First-principles data

| Compound | Symmetry | System | Theory | Frequency at 50% cumulative lattice thermal conductivity [1/cm] | Frequency at 90% cumulative lattice thermal conductivity [1/cm] |
|---|---|---|---|---|---|
| Sb₂ScZr₃ | I4mm | absolute temperature 300 K | r2SCAN | 71 | 160 |
| 3R-tungsten diselenide | - | absolute temperature 600 K | r²SCAN+rVV10 | 71 | 112 |